When a B atom (bonded to 3 Cl, and to 2 Cu of the surface) of intact adsorbed BCl3 on pristine Cu(100) (adsorbate coverage of 0.99 per nm²) is calculated with r2SCAN+rVV10, the shortest B–Cl bond is 1.85 angstrom, the distance from B to its farthest bonded Cl neighbor is 1.92 angstrom, the bond length between adsorbate B and surface Cu is 2.17 angstrom and the Δz above the uppermost heavy atom of the adsorbate-free surface is 1.8 angstrom.